Calculated properties

With evGW@r2SCAN, we obtain for Zn3BeTe4 in P-4m2 a computed energy band gap of 3.1 eV.
Calculations on SnCdO3 in Cmcm with N12 (remark: without LO-TO splitting) yield a highest-frequency Γ mode without LO–TO splitting of 654 cm^-1.
Calculations on Co6Lu2YCa3 in Cmmm with PET-OMat-S (machine-learned potential) yield a volume of 19 Å3/atom.
Calculations on Sr2SbCl in R-3m (on the lattice of Sr2AsCl) with GGA-PBEsol (remark: doubtful) yield a static ε_r of 17.
With r²SCAN, we obtain for Sn6SeTe5 in C2/m a computed energy band gap of 0.0 eV.
With HSE, we obtain for SnSrH6 in Fm-3m an E_form of 0.1 eV atom⁻¹.
With PET-OMAD-S (machine-learned potential), we obtain for ZnMgGe in F-43m a lowest optical phonon frequency at Γ (imaginary shown as negative) of 172.2 cm^-1.
Calculations on Mo9Ti2Ta in Immm with EAM (force field) yield a volume of 16 Å3/atom.